Fe4Rh (C2/m) by r2SCAN => Fe 3d PDOS at EF (states/eV/Fe atom) 0.36, Rh 4d PDOS at EF (states/eV/Rh atom) 0.26